Simulation summary

| Crystal | Space group | Functional | Result |
|---|---|---|---|
| HgSnS3 | P2_1/m, monoclinic | r²SCAN | volumetric mass density 5.66 g/cm3; energy relative to the most stable decomposition products 41 meV per atom; E_coh per atom 2.87 eV per atom |
| ZnBe3Te4 | I-42m, tetragonal | r2SCAN+rVV10 | volumetric mass density 5.27 g/cm3; energy relative to the most stable decomposition products 10 meV per atom; E_coh per atom 3.39 eV per atom |
| Ca2GeVO6 | P2_1/c, monoclinic | r2SCAN+U | volumetric mass density 4.70 g/cm3; energy relative to the most stable decomposition products 60 meV per atom |
| Fe13Ti7O30 | P1, triclinic | r2SCAN+U | volumetric mass density 4.90 g/cm3; energy relative to the most stable decomposition products 28 meV per atom |
| Cd2SiO4 | Pnma | r²SCAN | volumetric mass density 4.85 g/cm3; energy relative to the most stable decomposition products 47 meV per atom; E_coh per atom 4.62 eV per atom |
| KNd(CO3)2 | Pmn2_1, orthorhombic | PBE0 | volumetric mass density 3.68 g/cm3; energy relative to the most stable decomposition products -17 meV per atom |
| CaRhGe | P4/nmm | r²SCAN | volumetric mass density 5.91 g/cm3; energy relative to the most stable decomposition products 13 meV per atom; E_coh per atom 4.62 eV per atom; density of states at the Fermi energy 0.48 per eV per atom |
| Cu5O2(AsO4)2 | P-1, triclinic | r2SCAN+U | volumetric mass density 5.13 g/cm3; energy relative to the most stable decomposition products 14 meV per atom |
| Li2MnV(PO4)2F2 | P-1 | r2SCAN+U | volumetric mass density 3.31 g/cm3; energy relative to the most stable decomposition products 8 meV per atom |
| tetradymite-type Sb2Te2Se | R-3m, rhombohedral | optB88-vdW | volumetric mass density 6.05 g/cm3; energy relative to the most stable decomposition products -11 meV per atom; density of states at the Fermi energy 0.00 per eV per atom |
| LiAcBi | P-6m2 | PBEsol | volumetric mass density 8.48 g/cm3; energy relative to the most stable decomposition products -18 meV per atom; density of states at the Fermi energy 0.45 per eV per atom |
| LaPtI | P2_13, cubic | r²SCAN | volumetric mass density 7.96 g/cm3; energy relative to the most stable decomposition products 325 meV per atom; E_coh per atom 4.79 eV per atom |